DFT results

| formula | system | method | mean separation of the defect's boron atom from 3 neighbouring nitrogen atoms [angstrom] |
|---|---|---|---|
| GaN | complex formed by a B dopant on a Ga site and a Sc dopant on a Ga site (B_Ga–Sc_Ga), q = +1, point group Cs | HSE06 at r²SCAN's lattice | 1.513 |